Calculated properties

When the band of the symmetric N-C stretch of CH3 bonded to N (mixed with the rock of CH3 bonded to N; one mode per cell) at the reacting site after the step O-H* + SiMe2(NMe2)2 → O-SiMe2(NMe2)* + HNMe2 on hydroxylated monoclinic HfO2(-111), with 2.3 terminal OH and 2.3 bridging OH per nm² (1.3 nm² cell) is calculated with rev-vdW-DF2 (remark: such values missed their lab check in r2SCAN+rVV10; the product may have lower forms), the harmonic vibrational frequency is 885 cm^-1.
When indium(III) phosphide (InP) (F-43m) (pure shear stress on the (111) plane in the [-1-12] direction) is calculated with r2SCAN, the interatomic distance of the most elongated In-P neighbor pair at 0% applied shear strain is 2.558 angstrom, the interatomic distance of the most elongated In-P neighbor pair at 1.4% applied shear strain is 2.558 angstrom, the interatomic distance of the most elongated In-P neighbor pair at 3.5% applied shear strain is 2.558 angstrom, the interatomic distance of the most elongated In-P neighbor pair at 7% applied shear strain is 2.562 angstrom, the interatomic distance of the most elongated In-P neighbor pair at 10.5% applied shear strain is 2.568 angstrom and the interatomic distance of the most elongated In-P neighbor pair at 14% applied shear strain is 2.578 angstrom.
When a Si dangling bond (backed by three Si) near the interface of HfO2 on Si(001) (0.7 Å into the Si from interface 2, the lower (001) face of Si against HfO2) is calculated with r2SCAN (remark: one site in one model; shallow levels aren't counted), the q for all EF within the Si band gap is -1 e.
We ran rev-vdW-DF2 on Al(CH3)I adsorbed on the (110) facet of Al3Ti with Al as the terminating layer (remark: this method missed its lab check) and found that its formation energy taking Al(s), CH4(g), HI(g) and H2(g) as the reference states is -1.69 eV.
We ran CCSD(T)//PBE0-D3(BJ) on the gas-phase reaction Ge(NMe2)2(OH)2 → Ge(NMe2)2(OH) + OH (remark: not checked against measurements) and found that its bond dissociation enthalpy, ΔH_298 is 439.9 kJ mol⁻¹.
We ran r²SCAN-D4//ωB97X-D3(BJ) on the gas-phase dissociation Si(allyl)H3 → SiH3 + allyl (remark: not checked against measurements) and found that its bond cleavage energy at 0 K is 2.67 eV.
We ran HSE06 on the Mn_Ga–V_Ga center in gallium(III) nitride (GaN) (total spin moment of 2 μB in the -1 charge state and 3 μB in the -2 charge state) (remark: the spin is unsure; may be a broken-symmetry spin state; such energies were too low in their lab check) and found that its vertical photoluminescence energy for electron capture at charge -1 is 0.75 eV, its E_opt (vertical), electron photoionization to the conduction band from charge -2 is 1.93 eV, its vertical luminescence energy for valence-band hole capture, initial defect charge -2 is 1.28 eV and its vertical optical ionization energy, hole to the valence band, initial charge state -1 is 2.47 eV.
When one Cl atom captured by the Al monovacancy in rhodium aluminide (RhAl) (Pm-3m) (8 Rh and 6 Al around Cl, counting Al vacancy formation relative to pure Al, Cl supplied by HCl with loss of H2) is calculated with RPBE on rescaled r²SCAN geometries (remark: not checked against measurements), the E_sol (no ZPE) is 5.48 eV and the solution energy including r2SCAN zero-point energy is 5.47 eV.
We ran CCSD(T)//ωB97X-D3(BJ) on the process e⁻ + Si5H12 → Si(SiH3)3 + SiH3⁻ (dissociative attachment, gas phase) (remark: not checked against measurements) and found that its thermodynamic threshold (T = 0 K) is 1.75 eV.
When NH3(ads) on the mixed Si–Ti termination of C54-TiSi2(131) (unit cell edges a < b < c) is calculated with rev-vdW-DF2, the minimum bond length from adsorbed-species nitrogen to surface titanium is 2.23 angstrom and the N–H bond distance in the adsorbate is 1.02 angstrom.
When the aqueous reaction NH3 + SiH(SiH3)3 → Si(NH2)(SiH3)3 + H2 (undissociated molecules at 1 mol/L in pure water, no explicit solvent) is calculated with r²SCAN-D4/SMD//B3LYP-D4 (remark: checked against only a few measurements), the ΔG at 25 °C is -1.9 kJ mol⁻¹.
We ran r²SCAN on r²SCAN+rVV10 geometries on adsorbed atomic O on pristine NiSi(010) in the Pnma setting with b as the smallest lattice parameter (coverage = 0.89/nm2) (remark: the thin slab distorts; the surface is metastable, as it has a lower form; a bond of the surface opens) and found that its work function Φ of the adsorbate/substrate system is 4.97 eV.
We ran r²SCAN+rVV10 on GaN in the flat-layer P6_3/mmc-type hexagonal structure (planarity imposed), 33.3% of cation sites occupied by La (+2% biaxial strain relative to the wurtzite phase's (0001) plane, one Ga32La16N48 SQS cell) (remark: not checked against measurements) and found that its a-axis lattice parameter is 3.500 angstrom and its c-axis lattice parameter is 5.618 angstrom.
When the reaction [C5H13O2Si]* + Mo(CO)6 → [C5H13O2Si]Mo(CO)5* + CO at a full inhibitor layer of trimethoxy(propyl)silane (bound by Si(nPr)(OMe)3 + H* → SiC5H13O2* + CH4O; 2.8 per nm²), less one molecule per cell, on OH-terminated amorphous SiO2 (4.1 OH nm⁻²) (lateral cell area 1.45 nm², under 10 Pa of gas) is calculated with transition-state theory on r²SCAN+rVV10 (remark: not checked against measurements; one patch of a glass that a learned potential made; the slab has a lower form; with estimated vibrations), the base-10 logarithm of the per-site net rate in s⁻¹ at 150 °C, assuming no competing reactions is -12.1, the base-10 logarithm of the per-site net rate in s⁻¹ at 250 °C, assuming no competing reactions is -10.0 and the base-10 logarithm of the per-site net rate in s⁻¹ at 350 °C, assuming no competing reactions is -8.5.
We ran r2SCAN on ordinary In–O bond in the vicinity of the interface of amorphous HfO2 on amorphous InGaZn4O7 (0.7 Å into the amorphous InGaZn4O7 from interface 2, total charge 0, reaction: In-O + H2 → In-H + H-O) (remark: one path at one site in one model; not checked against measurements) and found that its EIS − E(site⁰) − E(H2, gas) is 0.11 eV, its TS energy referenced to the separated reactants, neutral site and gas-phase H2 is 1.56 eV and its final-state energy, EFS, with the bare neutral site and H2 in the gas phase as the energy zero is 0.25 eV.
We ran B2GP-PLYP-D3(BJ)//ωB97X-D3(BJ) on the gas-phase dissociative electron attachment e⁻ + MoCp2Cl → MoCpCl⁻ + Cp (remark: not checked against measurements) and found that its thermodynamic threshold (T = 0 K) is 2.85 eV.